BaMgAg (P-62m, No. 189) | r2SCAN meta-GGA | Mg–Ag nearest-neighbor distance: 2.95 angstrom | Ba–Ag nearest-neighbor distance: 3.41 angstrom
RaEuAgS3 (C2/m, No. 12) | r²SCAN+rVV10 | Ag–S nearest-neighbor distance: 2.64 angstrom | Eu–S nearest-neighbor distance: 2.75 angstrom | Ra–S nearest-neighbor distance: 3.14 angstrom